{"formula": "α-quartz SiO2", "sg": "P3221", "case": "Hf on Si's site next to a vacancy of O, charge +1, spin 1/2, about C1 symmetry, nucleus: O with 2 Si at 1.58 to 1.64 Å, 1.58 Å from the atom with the most spin", "xc": "DD-PBE0 on HSE06 geometries", "remark": "this charge is never the stable one", "¹⁷O isotropic hyperfine coupling constant [MHz]": -36.9, "anisotropic ¹⁷O hyperfine coupling constant b (A∥ = a + 2b) [MHz]": -11.8, "electric quadrupole interaction constant eQV_zz/h of O-17 [MHz]": -5.41, "N↑ − N↓ in the atom's Voronoi cell [electrons]": 0.070}
{"formula": "monoclinic hafnium oxide", "case": "Ni-on-Hf substitution (Ni(Hf)), charge +1, spin 1/2, about C1 symmetry, nucleus: O with 1 Ni at 1.95 Å and 2 Hf at 2.37 to 2.40 Å, with the most spin", "xc": "r²SCAN on HSE06 geometries", "remark": "a lower, rearranged state exists; the ground state is unsure; in a test radical the isotropic part was over 25% off the all-electron value", "¹⁷O isotropic hyperfine coupling constant [MHz]": -104, "anisotropic ¹⁷O hyperfine coupling constant b (A∥ = a + 2b) [MHz]": -120}